Crystal  Symmetry  System  Theory  Result
Zr15N16  P-1  compare: elements  PBEsol  V_0 (PBEsol) 12.07 Å³/atom; formation energy calculated with the PBEsol functional -1.882 eV per atom
ordered Mg0.5Hg0.5Te  I-42d  -  HSE06+D3  mean atomic volume 32.8 Å³/atom
Hf15RuSi16  Cm  -  r²SCAN  computed electronic band gap 0.00 eV
Ag3In2(PO4)3  C2/c  -  HSE06  computed smallest direct band-gap energy E_g,dir 3.17 eV; computed electronic band gap E_g with SOC included 3.08 eV
Na6UMo4O18  P-1  -  r²SCAN  computed electronic band gap 2.67 eV
CdIn2GeN4  Pmn21  (010) surface  r²SCAN+rVV10  surface formation energy 1.65 J/m²
SrSc2Te4  Pnma  -  the study of doping limits (r²SCAN+rVV10, against HSE06's band edges)  depth of the n-type pinning level below the bottom of the conduction band -0.24 eV; VBM-referenced Fermi energy at the hole-doping limit -0.70 eV; minimum of the electron and hole doping limits -0.70 eV
tantalum monosulfide  P63/mmc  -  r²SCAN+rVV10  net magnetization 0.00 Bohr magnetons per atom